| Compound | Symmetry | Method | Gap slope with pressure [meV/GPa] | Theoretical gap slope with log volume [eV] | Theoretical least direct gap slope with log volume [eV] | Hydrostatic bulk modulus [GPa] |
|---|---|---|---|---|---|---|
| Sr3Mg2Cu2Sb4 | P-3m1 | r2SCAN+rVV10 | -23.2 | 1.12 | -2.11 | 48.4 |
| Sr2ZnSb2 | Cmc21 | r2SCAN+rVV10 | -42.8 | 1.54 | -1.44 | 36.0 |
| Ba<sub>2</sub>YBiO<sub>6</sub> | R-3 | r²SCAN | 59.7 | -7.58 | -7.58 | 127 |
| In<sub>2</sub>Se<sub>2</sub>S | C2/m | r2SCAN+rVV10 | -15.9 | 0.30 | -0.49 | 19.0 |